DFT results

Formula & Space group & Method & Shortest interatomic distance involving Si [Å] \\
\hline
monoclinic SiO$_{2}$ & C2 & DFT (PBEsol) & 1.620 \\